DFT results

At the PBEsol Born charges level, the cell's unreacted Ge-H bonds (14, held in place) around the step H* + H* → H2(g) (with both atoms from the first of two neighbouring top atoms that aren't dimerised (GeH-H and GeH-H); each site atom also has an outer H) on H-terminated Ge(001)-(2×1) (computational cell 2.6 nm² in area) (remark: not checked against measurements; the product may have lower forms; rough, from few k-points) shows a summed infrared intensity of their stretches (after the step, field normal to the surface) of 337 km/mol. According to PBEsol Born charges, the cell's unreacted Ge-H bonds (1, held in place) around the step SiH3* → SiH* + H2(g) (at two bonded surface atoms (Ge-SiH3 and Ge-H)) on otherwise H-covered Si(110) (1.3 nm² cell) (remark: not checked against measurements; the product may have lower forms; rough, from few k-points) has a summed infrared intensity of their stretches (after the step, field normal to the surface) of 11 km/mol.